compound, symmetry, theory, formation energy [eV/atom]
K3Zn2MnF9, P4/mmm, r2SCAN+U, -2.9
Am2Hf2O7 pyrochlore, -, DFT (r2SCAN), -3.6
Na2HoTmSe4, P2/m, r2SCAN+rVV10, -2.0
magnesium formate dihydrate, P2_1/c, r2SCAN+rVV10, -1.3